Simulation summary

With MACE-MPA-0 (machine-learned potential), we obtain for Cd substituting for In in ZrRhNiIn (space group F-43m) (1 in 8) a substitution energy of 0.52 eV.